Calculated properties

NbNiB (niobium nickel boride) in Cmcm, orthorhombic, (010) surface, spin-paired calculation by r2SCAN meta-GGA -> surface energy γ 2.96 J/m^2
CaHf6WO16 (calcium hafnium tungsten oxide) in P1, triclinic, spin-paired calculation by r2SCAN meta-GGA -> cell volume per atom 11.9 A^3/atom
Ti6SiS14 in R-3 by HSE06+D3 -> calculated bandgap energy 0.73 eV
Pd-Sn compound PdSn in P6_3/mmc, hexagonal by r2SCAN meta-GGA -> mass density 9.29 g/cc, decomposition energy (negative if stable) 18 meV/atom, atomisation energy per atom 4.17 eV per atom, electronic DOS g(EF) 0.45 per eV per atom
Ag2Ti4O9 (silver titanium oxide) in P-1, triclinic by DFT (PBEsol) -> mass density 4.88 g/cc, decomposition energy (negative if stable) 37 meV/atom
Rb2GdScO4 (rubidium gadolinium scandium oxide) in Pnnm, orthorhombic by r2SCAN+rVV10 -> mass density 5.70 g/cc, decomposition energy (negative if stable) 27 meV/atom, atomisation energy per atom 5.64 eV per atom
W3IrB3 in Cmcm by r2SCAN meta-GGA -> cell volume per atom 11.1 A^3/atom
PrNi9Si2 in I41/amd by r2SCAN meta-GGA (remark: 4f moments left out) -> magnetic moment per atom 0.00 Bohr magnetons per atom
La3Bi2Ga3O12 in I41/acd by r2SCAN meta-GGA -> electronic dielectric permittivity εel (r2SCAN meta-GGA) 4.73
CdGaF5 (cadmium gallium fluoride) in C2/c, monoclinic by HSEsol -> magnetic moment per atom 0.00 Bohr magnetons per atom
Zn3BeTe4 (zinc beryllium telluride) in R3m, rhombohedral by DD-r2SCANH with spin-orbit coupling -> calculated bandgap energy 2.67 eV
NiSrLi2K2As2S2 in Pmma, orthorhombic by HSE06 hybrid DFT -> calculated minimum vertical gap between the valence and conduction bands 1.44 eV, calculated fundamental gap including spin–orbit effects 1.44 eV